DFT results

With r²SCAN ΔSCF on r²SCAN+rVV10 geometries, we obtain for a surface Mo atom (bonded to H and 10 Mo; level with the adsorbate-free surface's top heavy atom; one of 2 alike) beside reacted H2O (split into OH (on Mo) and H (on Mo)) on bare Mo(110) surface (adsorption density 0.89 nm⁻²) (remark: other products may be lower) a Mo 3d5/2 core-level binding energy (CLBE, Fermi-level reference, aligned to one measured peak) of 227.65 eV, a ΔBE(Mo 3d5/2) vs. the substrate peak of -0.24 eV, a Mo 3d5/2 CLS in the initial-state approximation, relative to the substrate peak of -0.09 eV and a final-state term of ΔE_B(Mo 3d5/2) relative to the substrate peak of -0.15 eV.